First-principles data

Calculations on Mg2TiPN4 (Fmm2) with MACE-MPA-0 (machine-learned potential) yield an isotropic shear modulus μ (Hill approximation) of 62.78 GPa, a Hill-averaged Young's modulus of 163.6 GPa, a max. Γ phonon freq. (computed cell) of 723.1 cm^-1, a Poisson's ratio (Hill) of 0.303, an aggregate compressional wave velocity VP of 8.235 km/s and a polycrystalline shear wave velocity of 4.376 km/s.